DFT results

low-density amorphous InGaZnO<sub>4</sub> (5.53 g/cm³), O atom (neighbours In at 2.05 Å (which has 5 O), In at 2.11 Å (4 O), In at 2.12 Å (6 O); 3.26 Å from the defect) at an O vacancy (charge +1; the missing O was bonded to 3 In and 1 Ga; nearest metals In at 1.8 Å, Ga at 2.0 Å, In at 2.5 Å, In at 2.6 Å and Zn at 3.2 Å) / LAK on r²SCAN geometries (remark: not checked against measurements; a learned potential made the glass; this form is never the stable one in HSE06) / isotropic ¹⁷O hyperfine constant a<sub>iso</sub>: -38.5 MHz / smallest-magnitude principal component of the oxygen-17 hyperfine interaction: -27.8 MHz / intermediate-magnitude principal component of the oxygen-17 hyperfine interaction: -28.2 MHz / ¹⁷O hyperfine principal value (largest in magnitude): -59.3 MHz